First-principles data

AlSnAsO6 (space group P312), temperature: 300, mass of: Al, mass: 75.0 / Boltzmann equation in r2SCAN, with Al's mass set to 75 / average lattice thermal conductivity at 300 K (BTE, r2SCAN) with the atomic mass of one element changed: 30.26 W/(m K) / maximum directional κL at 300 K from the r2SCAN phonon Boltzmann transport equation with one element's mass modified: 30.41 W/(m K) / r2SCAN BTE phonon thermal conductivity κph in the direction of poorest heat conduction at 300 K, with one element assigned a different mass: 30.18 W/(m K) / κL,max/κL,min at 300 K (r²SCAN, BTE, mass of one element modified): 1.01 / mean phonon thermal conductivity of the isotopically pure crystal at 300 K from the Boltzmann transport equation in r2SCAN, with the mass of one element altered: 30.83 W/(m K) / average phonon linewidth-to-frequency ratio at 300 K from the r2SCAN Boltzmann transport equation with the mass of one element modified: 0.78 %
tetragonal Ti₂Mo₂N₃ (space group I4/mmm), spin-orbit: if heavy / anisotropic Eliashberg theory in r2SCAN / anisotropic Eliashberg Tc (r2SCAN, with any spin-orbit correction): 6.6 K
LiIn2Ga4 (space group Fmmm) / r2SCAN / enthalpy of formation: -0.06 eV atom⁻¹
(001) tetragonal LaIr₂BeSi surface (space group I4mm) / r2SCAN / specific surface energy: 1.35 J/m2
monoclinic Cu₂BeSiSe₄ (space group Pc) / HSE06 / calculated smallest direct band-gap energy Eg,dir: 2.45 eV
hexagonal CaHf₃B₈ (space group P6/mmm) / a learned potential, quasi-harmonic to first order, on a structure that the potential relaxed and DFT didn't / average linear thermal expansion coefficient at 300 K (machine-learning potential): 5.4 ppm/K / mean linear thermal expansion coefficient from 300 to 1000 K predicted by a machine-learning potential: 7.2 ppm/K / thermodynamic Grüneisen parameter at 300 K computed with a machine-learned interatomic potential: 1.30 / MLIP-predicted isochoric thermal pressure coefficient at 300 K: 3.39 MPa/K / MLIP-predicted coefficient of thermal expansion αa at 300 K: 4.8 ppm/K / linear thermal expansion coefficient along the b axis at 300 K from a machine-learned potential: 4.8 ppm/K
tetragonal InSbO₄ (space group I4₁md) / HSE06 / calculated smallest direct band-gap energy Eg,dir: 2.21 eV
cubic Nb₆AlSn (space group Pm3̄) / r2SCAN / shear modulus: 45 GPa / Young's modulus E: 124 GPa
orthorhombic TiTa₂B₃ (space group Cmcm) / Meep, on r2SCAN+D4 / extinction ratio of the wire grid at 248 nm: 34.8 dB / wire-grid transmission for the passed polarisation at 248 nm: 45 %
orthorhombic Ti₂MoB (space group Cmcm) / r2SCAN / bulk modulus B: 174 GPa
tetragonal BaCe₂O₂Te₂ (space group I4/mmm) / r2SCAN / bulk modulus B: 55 GPa
orthorhombic Na₂W₂O₇ (space group Cmce) / DD-r2SCANH with spin-orbit coupling / minimum direct energy gap less the fundamental gap with the dielectric-dependent hybrid DD-r²SCANH: 0.01 eV